Computed values

## C40 tantalum digermanide [P6422]
DFT (r2SCAN) results
elastic stiffness constant C33: 423.9 GPa
elastic stiffness constant C44: 111.6 GPa
Hill-averaged Poisson ratio: 0.211
longitudinal sound speed in the polycrystalline material: 5.337 km/s
aggregate shear-wave velocity VS: 3.231 km/s
Debye temperature ΘD from the average sound velocity: 421.6 K

## rhombohedral CsZn2BO3Cl2 [R32]
PBEsol+D3 results
elastic stiffness constant C33: 27.69 GPa
elastic stiffness constant C44: 5.00 GPa
Hill-averaged Poisson ratio: 0.358
longitudinal sound speed in the polycrystalline material: 3.981 km/s
aggregate shear-wave velocity VS: 1.870 km/s
Debye temperature ΘD from the average sound velocity: 223.6 K